Simulation summary

| Formula | Symmetry | System | Theory | Result |
|---|---|---|---|---|
| Al<sub>2</sub>ScYN<sub>4</sub> | Pmmm | - | DFT (LDA) | ΔE<sub>f</sub> -1.6 eV per atom |
| In<sub>6</sub>PAs<sub>5</sub> | P1 | - | DFT-HSE06 | computed maximum gap around the Fermi energy 0.590 eV; computed E<sub>gap</sub> (HOMO-LUMO) 0.590 eV |
| CuCoSbAs | P3m1 | - | MACE-MPA-0 (machine-learned potential) | lowest zone-centre optic mode frequency (negative when imaginary) 84.76 cm⁻¹ |
| (010)-oriented PbCl2-type barium chloride surface | - | d<sub>slab</sub> = 9.4 Å | DFT (LDA) | E<sub>vac</sub> − E<sub>CBM</sub> 2.1 eV |